At the r2SCAN+U level, Sr2MnNbO6 (I4/mmm) shows an n-type DOS effective mass of 2.2 m_e, a NC (300 K) of 8.2e+19 per cm³, a separation between the lowest conduction band and the next one of the same spin of 0.82 eV, a hole effective mass mp* of 0.72 m_e, a density of states effective mass of holes of 1.6 m_e and an effective density of states for holes at T = 300 K of 5.3e+19 per cm³.
At the r2SCAN+rVV10 level, SrMg2As2 (P-3m1) shows an n-type DOS effective mass of 1.4 m_e, a NC (300 K) of 4.2e+19 per cm³, an E_CB2 − E_CB1 of 1.36 eV, a hole effective mass mp* of 0.63 m_e, a density of states effective mass of holes of 1.5 m_e and an effective density of states for holes at T = 300 K of 4.4e+19 per cm³.
According to r2SCAN+rVV10, C10H10MnN4O10 (P21/c) has an n-type DOS effective mass of 6.9 m_e, a NC (300 K) of 4.5e+20 per cm³, a separation between the lowest conduction band and the next one of the same spin of 0.00 eV, an opposite-spin CB edge relative to the overall CB minimum of 0.01 eV, a density of states effective mass of holes of 18 m_e and an effective density of states for holes at T = 300 K of 2e+21 per cm³.
According to r²SCAN, Cs3Be2PaO6 (P-3m1) has an n-type DOS effective mass of 1.3 m_e, a NC (300 K) of 3.8e+19 per cm³, an E_CB2 − E_CB1 of 0.37 eV, a hole effective mass mp* of 3.9 m_e, a density of states effective mass of holes of 5.5 m_e and an effective density of states for holes at T = 300 K of 3.2e+20 per cm³.